Calculated properties

* pristine Ru(0001), band of the up-and-down vibration of H bonded to three Ru (one mode per cell) at the reacting site after the step SiHMe3 → SiMe3* + H*, 1.0 nm² cell: r2SCAN+rVV10 (remark: not checked against measurements; the product may have lower forms) out-of-plane IR intensity per cell 0.0 km/mol
* Zn atom dissolved interstitially in amorphous Ta39Al14N47, relaxed from the largest voids, mean over sites: DFT (r2SCAN) (remark: a learned potential made the glass) atoms-in-molecules (AIM) charge on Zn in its relaxed site 0.15 e, V_Bader(Zn) at the energy minimum 13.9 Å³, magnetic moment of Zn at rest 0 Bohr magnetons, nearest-neighbour distance from Zn at its equilibrium position 2.06 angstrom
* vapor-phase conversion of SnCl4 to Sn(CH3C(O)O)Cl3 by protonolysis with CH3C(O)OH (byproduct HCl): PW6B95-D3(BJ)//ωB97X-D3(BJ) (remark: the same calculation in ωB97M-V missed its lab check on activation energies) H(TS) − H(separated reactants) at 298 K on the singlet (S = 0) surface 41.0 kJ mol⁻¹
* low-density a-InGaZnO4 (ρ = 5.24 g/cm³), O atom (bonded to 3 Zn; 3.00 Å from the defect) at an O vacancy with one H 3.7 Å away (charge -1; as H on metal; the missing O was bonded to 1 In and 2 Zn; the metals nearest to the vacant site are In at 1.7 Å, Zn at 1.8 Å, Zn at 1.9 Å, Zn at 2.5 Å and Zn at 3.2 Å): LAK on r2SCAN geometries (remark: such values missed their lab check; a learned potential made the glass; metals trap two of the electrons, and in HSE06 such forms are almost never as stable as charge +1) ¹⁷O quadrupole coupling C_Q (eQV_zz/h) 3.76 MHz
* added Ru atom in a-SiBCN (8% H), charge 0, mean over cells' lowest sites: DD-PBE0 on r2SCAN geometries (remark: not checked against measurements; the glass is a bond-switching model; the guest binds to a flaw of the glass in some cells; the glass settled further in some cells) solution energy with a gas-phase Ru atom as reference -4.26 eV
* N_O near the a-HfO2/a-InGaZn4O7 interface, 4.0 Å into the amorphous InGaZn4O7 from interface 2, at a site bonded to 1 Ga + 2 Zn, Fermi level at the VBM of amorphous InGaZn4O7, against N2 molecules and O2 molecules: DFT (r2SCAN) (remark: one site in one model; not converged with the cell's size; not checked against measurements) formation energy of the +2 charge state 2.47 eV, formation energy of the -1 charge state 5.74 eV
* reaction of Sc(N(CH3)2)3 with BH3 in the gas phase to give ScH(N(CH3)2)2 and BH2N(CH3)2: collision theory for hard spheres 5 Å across (remark: not checked against measurements; no saddle was found, and the real rate may be far lower; the pair may be trapped as a complex) upper bound on log10(k_∞/cm³ molecule⁻¹ s⁻¹) at 100 °C -9.2, upper bound on log10(k_∞/cm³ molecule⁻¹ s⁻¹) at 200 °C -9.2, upper bound on log10(k_∞/cm³ molecule⁻¹ s⁻¹) at 300 °C -9.1, upper bound on log10(k_∞/cm³ molecule⁻¹ s⁻¹) at 400 °C -9.1
* PtAl in P213, free-standing 1.22 nm thick (100) film, 10 atomic layers, both faces Al/Pt-terminated and cut 0.92 Å above the next Al/Pt layer, with 4.2 N atoms/nm² adsorbed in an ordered layer on the top face, 300 K, current along the more conductive in-plane <100> axis: PBEsol + non-self-consistent spin-orbit coupling on rescaled r2SCAN geometries (remark: not checked against measurements) conductance per unit width in the ballistic limit (Fermi energy shifted by -0.2 eV) 3.75 G₀/nm, conductance per unit width in the ballistic limit (Fermi energy shifted by -0.1 eV) 3.42 G₀/nm, conductance per unit width in the ballistic limit (Fermi energy shifted by +0.1 eV) 4.07 G₀/nm, conductance per unit width in the ballistic limit (Fermi energy shifted by +0.2 eV) 4.91 G₀/nm
* substitutional Sc on one Si site 2.5 Å below the Si-terminated (112) surface of tetragonal WSi2: BEEF-vdW on rescaled rev-vdW-DF2 geometries (remark: the same calculation in rev-vdW-DF2 missed its lab check on pure metals) E_f(Sc_Si) with respect to solid Sc and Si 0.82 eV, segregation energy relative to the equivalent site 4.4 Å below the surface (negative if this site is favored) -0.25 eV
* W on the Al sublattice at the Σ9 (221)[1-10] symmetric tilt GB of CsCl-ordered NiAl, one solute atom per 0.74 nm²: DFT-PBEsol (remark: not checked against measurements; the cut leaves faces that lie above the crystal's plain ones) Δ(2γ_int) per solute atom in the Rice-Wang model, solute at its most stable site on either fracture surface (negative = embrittling) 0.10 eV
* cleavage of the bond between Al and one N(CH3)2 ligand in Al(N(CH3)2)2(Me-amd)* yielding Al(N(CH3)2)(Me-amd)* and N(CH3)2* on the Al/Ru termination of RuAl(110), Me-amd: N,N'-dimethylacetamidinate: optB88-vdW//rev-vdW-DF2 (remark: this method puts whole depositions too far uphill) ΔE_r (each adsorbed species calculated separately) -0.30 eV
* intermetallic ScAl in Pm-3m, No. 221, free-standing 0.24 nm thick (110) film, 1 atomic layer, 300 K, current along [001]: RPBE on rescaled r2SCAN geometries (remark: not checked against measurements; the relaxation wasn't fully converged) ballistic Landauer conductance per width 4.10 G₀/nm, ballistic Landauer conductance per cross-sectional area G/A 1.32 ×10¹⁵ S/m², ballistic conductance per unit area relative to bulk 3.47, CRTA conductivity divided by the bulk value at identical τ 3.44, majority-spin fraction of the ballistic conductance 39 %
* amorphous mixed oxide of indium, gallium and zinc in the atomic proportions 10:1:1, O atom (neighbours In at 2.05 Å (which has 6 O), In at 2.10 Å (5 O), In at 2.10 Å (5 O); 2.07 Å from the defect) at an O vacancy (charge +2; the missing O was bonded to 3 In; nearest metals In at 1.8 Å, In at 2.4 Å, In at 2.5 Å, In at 3.2 Å and In at 3.3 Å): r2SCAN ΔSCF (remark: not checked against measurements; a learned potential made the glass; without the cell's charged background, about 0.2 eV higher per unit of positive charge) XPS chemical shift ΔE_b of the O 1s level relative to its mean in the defect-free film 0.45 eV
* Nb2N (niobium nitride) in P-31m, No. 162, added In atom, having taken the site of one N, which it pushed off: DFT (r2SCAN) In Bader charge -0.86 e, In site moment, m(In) 0 Bohr magnetons, relaxation volume ΔV_rel 28.1 Å³, closest In-Nb contact 2.49 angstrom, closest In-N contact 3.06 angstrom
* a 5-atom Ag cluster on bare RuO2(110), unreacted with the surface: RPBE (remark: the same calculation in r2SCAN+rVV10 missed its lab check; the slab's magnetism may be an artefact) relative energy of the upright or heaped isomer with respect to the flat-lying isomer -0.42 eV
* HfO2 on SiO2/Si(110), Si atom (bonded to 3 O at 1.71 Å and 1 Hf at 3.13 Å; 1.3 Å from the defect's centre; 1.6 Å into the amorphous SiO2 from the Si/SiO2 interface at the channel's upper face) at an O vacancy (charge 0; 2.2 Å into the amorphous SiO2 from the SiO2/HfO2 interface nearest the channel's upper face) in a stack: r2SCAN ΔSCF on HSE06 geometries (remark: atoms' shifts narrowly missed their lab check; one small model of the interface; the frozen core made Si's shifts 12% too large in test molecules) ΔBE (Si 2p, same atom, with defect minus without) -1.25 eV
* ordered Hf0.5Zr0.5O2 in Pc, No. 7, V_O-Y_Zr complex, an ordered alloy, in its lowest form at each charge: hybrid DFT (HSE06) (remark: not checked against measurements) lowest principal value of the defect elastic dipole, q = +1, Fermi energy at the valence-band maximum (expansion positive) 3.1 eV, middle eigenvalue of the elastic dipole tensor, charge state +1, E_F at the valence band maximum (positive for lattice expansion) 6.2 eV, highest principal component of the elastic dipole tensor, P_max (charge state +1, Fermi level at the valence band maximum, positive for expansion of the host) 9.7 eV
* cubic ZnSe, Ge_Se defect: DD-RSH-CAM (remark: a further charge may be stable) maximum stable charge state 4 e
* formation of cyclo[C(CH3)CCCHCH(O)]* and H* from cyclo[C(CH3)CH(O)CHCCH]* on the Ir(100) facet: optB88-vdW//rev-vdW-DF2 (remark: not checked against measurements) ΔE_r (each adsorbed species calculated separately) -0.05 eV
* formation of SiH3SiH2SiH2* and HCl* from Si3H8* and Cl* on the silicon-terminated HfSi(210) surface (indexed with b < c < a): optB88-vdW//rev-vdW-DF2 (remark: the same calculation in rev-vdW-DF2 missed its lab check; an adsorbate has partly split; a reactant or product has no intact minimum) activation energy relative to the separately adsorbed reactants 1.96 eV
* AlN(0001) with 2.0 × 10¹⁴ HF/cm² adsorbed on an initial termination of 75% Al–OH and 25% Al–H2O, 1.00 nm² cell: r2SCAN+rVV10 (remark: a rebuilt layer, which a real surface needn't reach; the polar slab has an unscreened field; the starting surface has a lower form) N_broken (back bonds, per cell) 3
* zircon-type ZrSiO4, P_Si defect, charge -2, spin 1/2, about C1 symmetry: hybrid DFT (HSE06) (remark: this charge is never the stable one) sum of O atomic spin populations 0.37 electrons, sum of P atomic spin populations 0.49 electrons, sum of Si atomic spin populations 0.04 electrons, sum of Zr atomic spin populations 0.10 electrons
* HF2⁻-mediated Si–Ge bond scission in the SiGe model cluster Si(OH)3-GeH3 in water, 3 further explicit waters, etchant at 1 mol/L, associative path: ωB97M-V/C-PCM//B3LYP-D4 (remark: this method missed its lab check) ΔG(IM2) relative to isolated reactants (bond cleaved, new group on central atom, T = 25 °C) 5.1 kJ mol⁻¹
* Ge(110):H (1 H per top Ge), etch step (*Ge)(*GeH)2GeF + HF(g) + NH3(g) → (*GeH)2GeF2 + *GeH + NH3(g) (HF breaking the Ge-Ge back bond, with NH3 as the proton's relay), 1.36 nm² cell: HSE06-D3(BJ)//r2SCAN+rVV10 with a ωB97M-V cluster correction (remark: r2SCAN+rVV10 missed its lab check on barriers; a higher saddle may lie on the way; a lower path may exist; the saddle covers only a later part of the step) E(TS) − E(adsorbed reactants) 1.76 eV, relative TS energy (separated reactants = 0) 0.82 eV
* clean monoclinic ZrO2(-111) surface, C atom (bonded to 2 H, C and Ga, and to Zr of the surface) of intact adsorbed GaEt3, coverage 0.75 per nm²: r2SCAN+rVV10 internuclear distance of the carbon-hydrogen bond 1.10 angstrom, bonded C–C distance 1.53 angstrom, internuclear distance of the carbon-gallium bond 2.06 angstrom, adsorbate–surface C–Zr bond length 2.86 angstrom, height z (z = 0 at the top heavy atom of the adsorbate-free surface) 1.9 angstrom
* free-standing (111) slab of polar orthorhombic (Pca21) ZrO2 with 6 cation layers, polar axis c, 1×2 cell, with 2 × (OH⁻ added on the positive face and H⁺ added on the negative face), doped with 2 La for Zr and 1 O vacancy per 92 Å² cell, dopants in the outermost cation layer at the polarization's positive face: LDA on r2SCAN+rVV10 geometries (remark: not checked against measurements) reaction energy for La doping that consumes hexagonal La2O3 and yields monoclinic ZrO2 -1.614 eV per La
* wurtzite GaN in P63mc, No. 186, V_Ga-Zn_Ga complex, net spin 1 μB at charge +1 and 0 μB at charge 0: DFT (r2SCAN) (remark: the same atoms are lower as another defect; from an extrapolated curve; such barriers missed their lab check, and real ones can be far lower) height of the crossing point above the initial-state minimum in the configuration coordinate diagram, hole capture at q = 0 0.06 eV
* BN in F-43m, B on N's site, charge -1, spin 1/2, about C3v symmetry: DD-PBE0 on HSE06 geometries sum of B atomic spin populations 0.79 electrons, sum of N atomic spin populations 0.21 electrons
* bare W(110) surface, C atom (in CH3O; bonded to 3 H and O) of reacted Si(nPr)(OMe)3 (split into C5H13O2Si (on W) and CH3O (on W)), coverage 0.67 per nm²: RPBE ΔSCF on r2SCAN+rVV10 geometries (remark: not checked against measurements; other products may be lower) core-level C 1s binding-energy shift (relative to C bonded to 3 H and O in gaseous Si(nPr)(OMe)3, a mean over 3 such atoms, after adding the adsorbate-free surface's work function) -1.40 eV
* ordered AlSb0.5As0.5 in P-4m2, No. 115, Cl_Sb defect, an ordered alloy: r2SCAN+rVV10 shortest Cl–Al bond length, q = 0 2.32 angstrom, chlorine displacement from the lattice site in the 0 charge state 1.06 angstrom
* beta-Ga2O3 in C2/m, No. 12, P_i defect, charge +5, no free-carrier scattering, 1e20 defects/cm³, 300 K, relaxation-time approximation: r2SCAN + T-matrix and Boltzmann transport (remark: this method missed its lab check on dopants that give free carriers; the defect's scattering is probably a little low; rough, as a distortion around the defect is nearly unstable) phonon frequency at 50% thermal conductivity accumulation 2.1 THz, phonon mean free path (MFP) at which cumulative κ reaches 50% of the total 26 nm
* the reaction Co(acac)* → Co(CH3C(O)CC(CH3)O)* + H* on Co/Si-terminated CoSi2(110), acac: acetylacetonate: harmonic transition-state theory on rev-vdW-DF2 (remark: this method missed its lab check on barriers; the surface itself rearranges; DFT didn't follow the whole path) log₁₀ of the forward rate constant k_f (s⁻¹) at 200 °C 6.7, log₁₀ of the forward rate constant k_f (s⁻¹) at 300 °C 7.8, log₁₀ of the forward rate constant k_f (s⁻¹) at 400 °C 8.6, log10 of the reverse rate constant in s⁻¹ at 300 °C, per site at unit coverages 6.1